DFT results

Calculations on the reaction [C4H8S]H* + RuO4 → [C4H8S]ORuO2(OH)* at a full inhibitor layer of butanethiol (bound by BuSH → C4H9S* + ½ H2; 5.7 per nm²) on clean ruthenium (0001) surface (1.57 nm² surface unit cell, gas-phase pressure of 10 Pa) with transition-state theory on optB88-vdW//r²SCAN+rVV10 (remark: not checked against measurements; each molecule is taken to wait as the bound ion; the adsorbed precursor is ionized, so this holds only at about one per cell; with estimated vibrations) yield a log10 of the first-order rate constant for reaction of the adsorbed species, in s⁻¹, at 250 °C of -1.1.
With transition-state theory on optB88-vdW//r²SCAN+rVV10, we obtain for the reaction [C2H3O2]* + Hf(NO3)4 → NO3* + [C2H3O2]Hf(NO3)3* at a full inhibitor layer of acetic acid (bound by AcOH + OH* → C2H3O2* + H2O; 6.7 per nm²), less one molecule per cell, on amorphous HfO2 surface bearing 6.7 OH groups per nm² (1.19 nm² surface unit cell, gas-phase pressure of 10 Pa) (remark: not checked against measurements; from a constrained structure, not a true saddle; one patch of a glass that a learned potential made; with estimated vibrations) a log10 of the first-order rate constant for reaction of the adsorbed species, in s⁻¹, at 250 °C of -3.4.